Formula, Case, Functional, Remark, Adsorption energy (negative if bound) [eV]
TaBr5 adsorbed on α-cristobalite SiO2(101) with 4.9 × 10¹⁴ single silanols per cm², "coverage 0.61 per nm², intact", RPBE-D3//r2SCAN+rVV10, the same calculation in r2SCAN+rVV10 missed its lab check, -0.88
"(benzene)(1,3-cyclohexadiene)ruthenium adsorbed on Si(100)-(2×1), with one H on each dimer atom", "coverage 0.85 per nm², intact", HSE06-D3//r2SCAN+rVV10, not checked against measurements, -0.71
N2O adsorbed on amorphous Al2O3 (F: 7.2 nm⁻²), "coverage 0.90 per nm², intact", HSE06-D3//r2SCAN+rVV10, "not checked against measurements; one small patch, and a learned potential made the glass; the surface is metastable, as it has a lower form", -0.56